[a learned potential, Reuss's bound at 300 K, on a structure that the potential relaxed and DFT didn't] LuNiCd7 (Cmcm): Reuss bulk modulus at room temperature from a machine-learning interatomic potential = 68 GPa